DFT results

Within r2SCAN meta-GGA, Cu4SrP2 (space group P42/mnm) is found to have a colour CIELAB (L*) of 75, a colour CIELAB (a*) of -4, a colour CIELAB (b*) of 5 and a colour CIELAB (C*) of 7. ZrScCS (space group P-3m1) was studied in r2SCAN meta-GGA, where its colour CIELAB (L*) equals 65, its colour CIELAB (a*) equals 2, its colour CIELAB (b*) equals -2 and its colour CIELAB (C*) equals 3. Ga4Pd3TiY2 (space group P-4m2) was studied in r2SCAN meta-GGA, where its colour CIELAB (L*) equals 82, its colour CIELAB (a*) equals 2, its colour CIELAB (b*) equals 12 and its colour CIELAB (C*) equals 12. Within r2SCAN meta-GGA, Mg2Ca2GeSi (space group P-6m2) is found to have a colour CIELAB (L*) of 81, a colour CIELAB (a*) of -1, a colour CIELAB (b*) of 6 and a colour CIELAB (C*) of 6. Within r2SCAN meta-GGA, Zn5AgNi4 (space group P4/mmm) is found to have a colour CIELAB (L*) of 79, a colour CIELAB (a*) of 2, a colour CIELAB (b*) of 15 and a colour CIELAB (C*) of 15. Within r2SCAN meta-GGA, PtPdZr2 (space group Pmn21) is found to have a colour CIELAB (L*) of 76, a colour CIELAB (a*) of 1, a colour CIELAB (b*) of 7 and a colour CIELAB (C*) of 7. Rh4InGa3 (space group I4/mmm) was studied in r2SCAN meta-GGA, where its colour CIELAB (L*) equals 74, its colour CIELAB (a*) equals 0.00, its colour CIELAB (b*) equals -2 and its colour CIELAB (C*) equals 2. Within r2SCAN meta-GGA, Y3S2 (space group R-3m) is found to have a colour CIELAB (L*) of 77, a colour CIELAB (a*) of -1, a colour CIELAB (b*) of 17 and a colour CIELAB (C*) of 17. Within r2SCAN meta-GGA, CuPt4Nb5 (space group P4/mmm) is found to have a colour CIELAB (L*) of 82, a colour CIELAB (a*) of 0.00, a colour CIELAB (b*) of 6 and a colour CIELAB (C*) of 6. PtPdNiTi (space group I-4m2) was studied in r2SCAN meta-GGA, where its colour CIELAB (L*) equals 82, its colour CIELAB (a*) equals -1, its colour CIELAB (b*) equals -5 and its colour CIELAB (C*) equals 5. PtYBa2O6 (space group Fm-3m) was studied in r2SCAN meta-GGA, where its colour CIELAB (L*) equals 39, its colour CIELAB (a*) equals -2, its colour CIELAB (b*) equals -5 and its colour CIELAB (C*) equals 6. Within r2SCAN meta-GGA, Pt4Sr3Ge4 (space group Immm) is found to have a colour CIELAB (L*) of 77, a colour CIELAB (a*) of -3, a colour CIELAB (b*) of 5 and a colour CIELAB (C*) of 6. Zn4Ag4Ba (space group I4/m) was studied in r2SCAN meta-GGA, where its colour CIELAB (L*) equals 89, its colour CIELAB (a*) equals -3, its colour CIELAB (b*) equals 6 and its colour CIELAB (C*) equals 7. Fe3Cr (space group Cmmm) was studied in r2SCAN meta-GGA, where its colour CIELAB (L*) equals 80, its colour CIELAB (a*) equals 2, its colour CIELAB (b*) equals 1 and its colour CIELAB (C*) equals 2. In2Au2Pd3 (space group C2/m) was studied in r2SCAN meta-GGA, where its colour CIELAB (L*) equals 78, its colour CIELAB (a*) equals 5, its colour CIELAB (b*) equals 6 and its colour CIELAB (C*) equals 7. Within r2SCAN meta-GGA, AlNiGe (space group P4/nmm) is found to have a colour CIELAB (L*) of 73, a colour CIELAB (a*) of -3, a colour CIELAB (b*) of 6 and a colour CIELAB (C*) of 6. NbZrN2 (space group Pbcm) was studied in r2SCAN meta-GGA, where its colour CIELAB (L*) equals 68, its colour CIELAB (a*) equals -2, its colour CIELAB (b*) equals -3 and its colour CIELAB (C*) equals 4. Rh2PtIn (space group I4/mmm) was studied in r2SCAN meta-GGA, where its colour CIELAB (L*) equals 85, its colour CIELAB (a*) equals -1, its colour CIELAB (b*) equals 4 and its colour CIELAB (C*) equals 4. SrRhCuIn (space group R3m) was studied in r2SCAN meta-GGA, where its colour CIELAB (L*) equals 77, its colour CIELAB (a*) equals 0.00, its colour CIELAB (b*) equals 4 and its colour CIELAB (C*) equals 4. Within r2SCAN meta-GGA, Ga3Rh2Y (space group P6/mmm) is found to have a colour CIELAB (L*) of 71, a colour CIELAB (a*) of -3, a colour CIELAB (b*) of 4 and a colour CIELAB (C*) of 5. Within r2SCAN meta-GGA, NiScSb2 (space group P4/nmm) is found to have a colour CIELAB (L*) of 81, a colour CIELAB (a*) of -1, a colour CIELAB (b*) of 5 and a colour CIELAB (C*) of 5. Al3Ga2Sc (space group C2/c) was studied in r2SCAN meta-GGA, where its colour CIELAB (L*) equals 87, its colour CIELAB (a*) equals 0.00, its colour CIELAB (b*) equals 0.00 and its colour CIELAB (C*) equals 1. CuRhTi (space group Pnma) was studied in r2SCAN meta-GGA, where its colour CIELAB (L*) equals 78, its colour CIELAB (a*) equals -1, its colour CIELAB (b*) equals 2 and its colour CIELAB (C*) equals 2. Within r2SCAN meta-GGA, RhMg4Sc5 (space group P4/mmm) is found to have a colour CIELAB (L*) of 77, a colour CIELAB (a*) of 1, a colour CIELAB (b*) of 3 and a colour CIELAB (C*) of 3. Yb (space group Fm-3m) was studied in r2SCAN meta-GGA, where its colour CIELAB (L*) equals 81, its colour CIELAB (a*) equals -1, its colour CIELAB (b*) equals 1 and its colour CIELAB (C*) equals 1. Ru4Hf3Y (space group R-3m) was studied in r2SCAN meta-GGA, where its colour CIELAB (L*) equals 75, its colour CIELAB (a*) equals 3, its colour CIELAB (b*) equals 6 and its colour CIELAB (C*) equals 6. Zn4AuLa2Ge3 (space group P-4m2) was studied in r2SCAN meta-GGA, where its colour CIELAB (L*) equals 79, its colour CIELAB (a*) equals 0.00, its colour CIELAB (b*) equals 1 and its colour CIELAB (C*) equals 1. Pt5YCa4 (space group P4/mmm) was studied in r2SCAN meta-GGA, where its colour CIELAB (L*) equals 86, its colour CIELAB (a*) equals 0.00, its colour CIELAB (b*) equals 11 and its colour CIELAB (C*) equals 11. Within r2SCAN meta-GGA, CuPdMg2 (space group P4/mmm) is found to have a colour CIELAB (L*) of 85, a colour CIELAB (a*) of 7, a colour CIELAB (b*) of 0.00 and a colour CIELAB (C*) of 7. Within r2SCAN meta-GGA, Ga3Au2RhMg3 (space group P-62m) is found to have a colour CIELAB (L*) of 83, a colour CIELAB (a*) of 6, a colour CIELAB (b*) of 14 and a colour CIELAB (C*) of 15. Within r2SCAN meta-GGA, MgHfRh2Ga2 (space group P-3m1) is found to have a colour CIELAB (L*) of 78, a colour CIELAB (a*) of -2, a colour CIELAB (b*) of 2 and a colour CIELAB (C*) of 3. Y2Cu4GaSi3 (space group P-4m2) was studied in r2SCAN meta-GGA, where its colour CIELAB (L*) equals 76, its colour CIELAB (a*) equals -3, its colour CIELAB (b*) equals -1 and its colour CIELAB (C*) equals 3.